1. interfacial S at coincident Ru(0001)/TaN(0001) (WC type, Ta-terminated), interfacial solute density of one atom per 1.01 nm², 16:13 surface cells in coincidence at 13.9°, TaN side strained by 2.2% and 2.2%: r2SCAN (remark: not checked against measurements; an idealized interface, with no sites tried inside the TaN; the host has moments that may be an artifact; the conductor would break within itself first) ΔE_seg^s, bulk Ru substitutional site → Ru fracture surface (negative if segregation is favored) -4.81 eV
2. copper dialuminide (I4/mcm, tetragonal), randomly distributed substitutional S on Al sites, Al-site fraction 18%, overall site fraction 11.9/100: PBEsol (remark: the lattice partly rebuilt itself on relaxing) root-mean-square displacement of atoms from their ideal lattice positions 0.44 Å, maximum principal strain relative to the perfect crystal at equal volume, in any cell, ±2 percentage points 1.9 %
3. unpassivated germanium (100) in the p(2×2) tilted-dimer structure, Si atom (bonded to O and 3 C) of intact adsorbed SiMe3(OMe), coverage = 0.78/nm2: r2SCAN+rVV10 silicon–oxygen bond length 1.72 Å, shortest Si–C bond length 1.85 Å, maximum bond distance r_max(Si–C) 1.86 Å, z coordinate relative to the highest non-hydrogen atom of the slab without adsorbate 2.8 Å
4. reaction Mo(PF3)6* → Mo(PF3)5* + PF3* on Mo/Si-terminated tetragonal MoSi2(110): harmonic transition-state theory on rev-vdW-DF2 (remark: this method missed its lab check on barriers; only an estimate, as no saddle converged) log₁₀ of the forward rate constant k_f (s⁻¹) at 200 °C 0.4, log₁₀ of the forward rate constant k_f (s⁻¹) at 300 °C 2.6, log₁₀ of the forward rate constant k_f (s⁻¹) at 400 °C 4.2, 300 °C reverse rate constant per site at unit coverages, log10(k/s⁻¹) -9.8, base-10 logarithm of the reactive sticking coefficient at 300 °C -10.5
5. clean rutile SnO2(110), ordered monolayer of the alcohol C10H5F17O (R-OH → RO* + H*, R = 1H,1H,2H,2H-perfluorodecyl, H* on a surface anion), coverage 3.11 molecules nm⁻², 2 per surface cell: optB88-vdW on rev-vdW-DF2 geometries (remark: this kind of calculation missed its lab check; sensitive to the slab's thickness; such changes were mostly too negative) surface-dipole contribution to the work function change on coating (vacuum-level step, no band bending) 0.09 eV
6. wet-chemical oxidation of the Ge-Ge bond in the germanium model cluster GeH(GeH3)(OH)-GeH3 by aqueous H2O2 containing NH3, +3 explicit H2O, [preassociated etchant] = 1 M, one-step oxidation: ωB97M-V/SMD//B3LYP-D4 (remark: this method missed its lab check; ωB97M-V's barriers for Ge and SiGe are far above those from measured etch rates) effective activation Gibbs energy at 25 °C (maximum rise above the lowest preceding minimum, reactants included) 113.6 kJ/mol, lg(k/s⁻¹) per bond from Eyring theory at 25 °C and c(preassociated etchant) = 1 mol/L -7.1
7. Ni_i in a-SiOCN:H (11% H), for q = 0, averaged over cells with only the lowest-energy site of each counted: HSE06 on r2SCAN geometries (remark: not checked against measurements; the glass is a bond-switching model) incorporation energy relative to an isolated Ni atom -2.32 eV
8. silicon, Co interstitial next to a substitutional Ga atom, charge 0, spin 1, about C3v symmetry, nucleus: Si with 4 Si at 2.35 to 2.36 Å, 4.55 Å from the atom with the most spin, mean of 3 alike: HSE06 (remark: the isotropic part lacks core polarization) ²⁹Si isotropic hf coupling (A_xx + A_yy + A_zz)/3 -3.96 MHz, ²⁹Si dipolar hyperfine coupling T (A∥ = a_iso + 2T) -0.48 MHz
9. clean low-quartz SiO2(0001) terminated by siloxane bridges, band of the antisymmetric Si-C stretch of CH3 bonded to Si (mixed with the rock of CH3 bonded to Si; one mode per cell) at the reacting site after the step SiMe3(NMe2) → SiMe3* + NMe2*, cell covering 1.4 square nanometres: PBEsol (remark: not checked against measurements; the product may have lower forms; rough, from few k-points) IR band intensity per simulation cell (sum over both field directions parallel to the surface) 1.4 km/mol
10. monoclinic zirconium dioxide, F interstitial next to Ti replacing Zr, charge-state-specific ground-state geometry: DD-r2SCAN (remark: not checked against measurements) (-/2-) thermodynamic transition level above the valence band edge 4.22 eV, pressure coefficient of ε(-1/-2) − E_V 27 meV/GPa, pressure derivative of the (-1/-2) level depth below the conduction-band minimum -25 meV/GPa
11. O vacancy near the interface of orthorhombic HfO2(100) on amorphous SiO2, d = 3.0 Å from interface 1 into a-SiO2, local coordination 2 × Si: HSE06 (remark: one site in one model; this method missed its lab check; includes rebonding) ΔQ (+2/0) 14.7 amu^½ Å
12. missing O atom near the interface of amorphous Al2O3 with amorphous SiO2, 6.1 Å into the amorphous SiO2 from interface 1, total charge 0, reaction: among the atoms of Si-Si + a free H atom, a step that forms Si-H: r2SCAN (remark: one path at one site in one model; a more direct path may be much lower; may include a change elsewhere in the stack; not checked against measurements) transition-state energy with respect to the separated neutral site and free H atom -0.06 eV